{"compound": "NbW₃Se₈", "space_group": "Pmm2", "system": "(010) biaxial strain, ε = -2%", "method": "DFT-LDA", "strain energy [meV per atom]": 12.55, "average in-plane stress (tensile positive) [GPa]": -5.247}
{"compound": "2H beta-GaSe", "system": "(0001) biaxial strain, ε = +0.8%", "method": "r²SCAN+D3(BJ)", "strain energy [meV per atom]": 1.015, "average in-plane stress (tensile positive) [GPa]": 0.984}
{"compound": "W2MoSi6", "space_group": "C222", "system": "-1.2% biaxial strain in the (100) plane", "method": "PET-OMat-S (machine-learned potential)", "strain energy [meV per atom]": 5.501, "average in-plane stress (tensile positive) [GPa]": -5.630}
{"compound": "InGa₅As₅Sb", "space_group": "P3m1", "system": "(0001) biaxial strain, ε = -2.4%", "method": "GFN1-xTB (tight binding)", "strain energy [meV per atom]": 11.18, "average in-plane stress (tensile positive) [GPa]": -3.108}
{"compound": "WS₂", "system": "freestanding sheet, biaxially strained in plane by +4%", "method": "DFT (PBE)", "strain energy [meV per atom]": 47.81, "mean in-plane 2D stress (positive = tensile) [N/m]": 6.075}
{"compound": "Ti₂HfCN₂", "space_group": "P3m1", "system": "+3% uniaxial deformation along [0001]", "method": "PET-OMAD-S (machine-learned potential)", "strain energy [meV per atom]": 9.791, "uniaxial stress σ (positive in tension) [GPa]": 10.32}
{"compound": "In2AlGaO6", "space_group": "R3", "system": "+2% biaxial strain in the (0001) plane", "method": "PET-OMat-S (machine-learned potential)", "strain energy [meV per atom]": 10.38, "average in-plane stress (tensile positive) [GPa]": 7.368}
{"compound": "MgSiPAs", "space_group": "R3m", "system": "+3% biaxial strain in the (0001) plane", "method": "PET-MAD-S 1.6 (machine-learned potential)", "strain energy [meV per atom]": 13.22, "average in-plane stress (tensile positive) [GPa]": 3.005}
{"compound": "YScIn2N4", "space_group": "Cm", "system": "-2% biaxial strain in the (100) plane", "method": "DFT-LDA", "strain energy [meV per atom]": 13.08, "average in-plane stress (tensile positive) [GPa]": -8.712}
{"compound": "wurtzite GaP", "space_group": "P63mc", "system": "-1.2% uniaxial strain along [11-20]", "method": "DFT (PBE)", "strain energy [meV per atom]": 1.274, "uniaxial stress σ (positive in tension) [GPa]": -1.645}
{"compound": "CdI2-type MgI2", "space_group": "P-3m1", "system": "-1.6% biaxial strain in the (0001) plane", "method": "optB88-vdW", "strain energy [meV per atom]": 3.221, "average in-plane stress (tensile positive) [GPa]": -0.971}
{"compound": "ordered K₀.₅Na₀.₅I", "space_group": "R3̄m", "system": "+3% biaxial (0001) strain at constant perpendicular cell length", "method": "RPBE", "strain energy [meV per atom]": 5.111, "average in-plane stress (tensile positive) [GPa]": 0.604}